Calculated properties

Na₃HF₂ (C2/m, no. 12); GGA-PBE; shortest distance from F to its first shell of neighbours 2.343 Å; longest distance from F to its first shell of neighbours 2.373 Å
SnF₄ (I4/mmm, no. 139), +1.6% biaxial (001) strain at constant perpendicular cell length; r2SCAN+D3(BJ) (remark: doubtful); shortest distance from F to its first shell of neighbours 1.895 Å